DFT results

intermetallic PtSn2 (#14), (001) surface, 12.0 Å slab / PBEsol / density of states N(E) averaged over approximately E_F ± 0.2 eV: 0.385 states/eV per atom
intermetallic Ti3Co2Al3 (#189), neutral antisite titanium on the cobalt sublattice, pure-element reservoirs, 24-atom supercell / r2SCAN / energy of formation: 2.3 eV
strontium hafnium carbide (SrHf7C8) (#123), dopants on mutually distant sites / MS1 (remark: doubtful: it includes the strain energy of another functional's geometry) / pair interaction energy (negative = attractive): 0.276 eV
intermetallic Ta2Mo (#129), (100) surface, 8.0 Å slab / PBEsol / vacuum work function: 3.9 eV